Sc2Te3 (Fddd) / r2SCAN + SOC (remark: The undoped crystal's own electrons and holes change the coefficient by 10 μV/K or more up to 10¹⁹ per cm³ at 300 K, up to 10²⁰ at 600 K and up to 10²⁰ at 900 K, and the second set's often at heavier doping and lower temperature too. Those values, of which some even have their sign reversed, hang on the overlap, and on giving electrons and holes the same relaxation time. r2SCAN can close a real gap. HSE06 gives these bands a gap of 0.26 eV) / Seebeck coefficient S_a of the undoped material at room temperature -25 uV/K / Seebeck coefficient S_a of the undoped material at 600 K -26 uV/K / Seebeck coefficient S_a of the undoped material at 900 K -24 uV/K / undoped thermopower at room temperature with ∇T along b -13 uV/K / undoped thermopower at 600 K with ∇T along b -13 uV/K / undoped thermopower at 900 K with ∇T along b -11 uV/K